Computed values

* AlH3(N(CH3)3) on Ni2Al3(10-11) terminated by aluminum: detailed balance with unit sticking on r2SCAN+rVV10//rev-vdW-DF2 (remark: the same calculation in rev-vdW-DF2 missed its lab check on binding energies) log10(kd/s⁻¹) for desorption at 200 °C -6.8, log10(kd/s⁻¹) for desorption at 300 °C -2.5, log10(kd/s⁻¹) for desorption at 400 °C 0.5
* (CH3)2NNH2 adsorbed on Pt(111): detailed balance with unit sticking on rev-vdW-DF2 (remark: this method missed its lab check on binding energies) log10(kd/s⁻¹) for desorption at 200 °C -0.4, log10(kd/s⁻¹) for desorption at 300 °C 2.6, log10(kd/s⁻¹) for desorption at 400 °C 4.7
* SiH4 adsorbed on the Si-terminated HfSi(210) surface (b < c < a): detailed balance with unit sticking on rev-vdW-DF2 (remark: this method missed its lab check on binding energies) log10(kd/s⁻¹) for desorption at 200 °C 3.8, log10(kd/s⁻¹) for desorption at 300 °C 5.9, log10(kd/s⁻¹) for desorption at 400 °C 7.4
* Hhfac adsorbed on Al/Cu-terminated θ-CuAl2(101), Hhfac: hexafluoroacetylacetone (enol): detailed balance with unit sticking on r2SCAN+rVV10//rev-vdW-DF2 (remark: the same calculation in rev-vdW-DF2 missed its lab check on binding energies) log10(kd/s⁻¹) for desorption at 200 °C -5.6, log10(kd/s⁻¹) for desorption at 300 °C -1.4, log10(kd/s⁻¹) for desorption at 400 °C 1.4
* CH2NH adsorbed on Al/Ru-terminated RuAl(110): detailed balance with unit sticking on RPBE//rev-vdW-DF2 (remark: the same calculation in rev-vdW-DF2 missed its lab check on binding energies) log10(kd/s⁻¹) for desorption at 200 °C 6.9, log10(kd/s⁻¹) for desorption at 300 °C 8.8, log10(kd/s⁻¹) for desorption at 400 °C 10.1